Calculated properties

rearranged form of amorphous Si3N4 with F and NH, after replacing 3.4 N per nm² by 3 F each, 1.16 nm² cell; r2SCAN+rVV10 (remark: a rebuilt layer, which a real surface needn't reach; one patch of a glass that a learned potential made); mean Bader charge before the modification (lifted surface Si bonded to 3 F of the added atoms): 3.19 e; mean Bader charge after the modification (lifted surface Si bonded to 3 F of the added atoms): 3.35 e
rearranged form of bare monoclinic HfO2(001), after replacing 0.9 O per nm² by S, 1.05 nm² cell; r2SCAN+rVV10; mean Bader charge before the modification (surface Hf bonded to 1 S of the added atoms): 2.66 e; mean Bader charge after the modification (surface Hf bonded to 1 S of the added atoms): 2.62 e; mean length of the intact back bonds to O before the modification (surface Hf bonded to 1 S of the added atoms): 2.088 Å; mean length of the intact back bonds to O after the modification (surface Hf bonded to 1 S of the added atoms): 2.081 Å
α-cristobalite SiO$_2$(101) with 4.9 Q3 silanols per nm² before adsorption, after taking up 2.5 HCl per nm², 1.63 nm² cell; r2SCAN+rVV10; mean Bader charge before the modification (lifted surface O bonded to 2 H of the added atoms): -1.46 e; mean Bader charge after the modification (lifted surface O bonded to 2 H of the added atoms): -1.21 e
restructured surface of fluorine-containing amorphous Al$_2$O$_3$ following exchange of 0.9 oxygen atoms per nm² for 2 F apiece, 1.11 nm² cell; r2SCAN+rVV10 (remark: one patch of a glass that a learned potential made); mean Bader charge before the modification (surface Al bonded to 1 F of the added atoms): 2.59 e; mean Bader charge after the modification (surface Al bonded to 1 F of the added atoms): 2.60 e; mean length of the intact back bonds to F, O before the modification (surface Al bonded to 1 F of the added atoms): 1.813 Å; mean length of the intact back bonds to F, O after the modification (surface Al bonded to 1 F of the added atoms): 1.791 Å
H/a-InGaZnO$_4$ (15.5 atoms nm⁻² adsorbed on the clean surface), 1.16 nm² cell; r2SCAN+rVV10 (remark: a rebuilt layer, which a real surface needn't reach; electrons probably enter the slab's conduction band, so it's sensitive to the cell and method; one patch of a glass that a learned potential made); mean Bader charge before the modification (lifted surface Ga bonded to 1 H of the added atoms): 1.96 e; mean Bader charge after the modification (lifted surface Ga bonded to 1 H of the added atoms): 1.68 e; mean length of the intact back bonds to O before the modification (lifted surface Ga bonded to 1 H of the added atoms): 1.828 Å; mean length of the intact back bonds to O after the modification (lifted surface Ga bonded to 1 H of the added atoms): 1.839 Å
initially bare monoclinic ZrO2(-111), after replacing 1.5 O per nm² by 2 Cl each, 1.33 nm² cell; r2SCAN+rVV10; mean Bader charge before the modification (surface Zr bonded to 1 Cl of the added atoms): 2.65 e; mean Bader charge after the modification (surface Zr bonded to 1 Cl of the added atoms): 2.64 e; mean length of the intact back bonds to O before the modification (surface Zr bonded to 1 Cl of the added atoms): 2.168 Å; mean length of the intact back bonds to O after the modification (surface Zr bonded to 1 Cl of the added atoms): 2.158 Å
initially unpassivated aluminum (111) surface with oxygen adsorbed to an areal density of 14.5 atoms/nm², 0.83 nm² cell; r2SCAN+rVV10; mean Bader charge before the modification (surface Al bonded to 3 O of the added atoms): 0.01 e; mean Bader charge after the modification (surface Al bonded to 3 O of the added atoms): 2.10 e; mean length of the intact back bonds to Al before the modification (surface Al bonded to 3 O of the added atoms): 2.833 Å; mean length of the intact back bonds to Al after the modification (surface Al bonded to 3 O of the added atoms): 2.846 Å
H/AlN(10$\bar{1}$0) with 8.6 H atoms nm⁻² adsorbed on the originally clean surface, 0.93 nm² cell; r2SCAN+rVV10; mean Bader charge before the modification (surface Al bonded to 1 H of the added atoms): 2.43 e; mean Bader charge after the modification (surface Al bonded to 1 H of the added atoms): 2.45 e; mean length of the intact back bonds to N before the modification (surface Al bonded to 1 H of the added atoms): 1.810 Å; mean length of the intact back bonds to N after the modification (surface Al bonded to 1 H of the added atoms): 1.900 Å